crystal, symmetry, theory, SOC-corrected cohesive energy [eV atom⁻¹]
Rb₃HfF₇, No. 8, r2SCAN, 4.86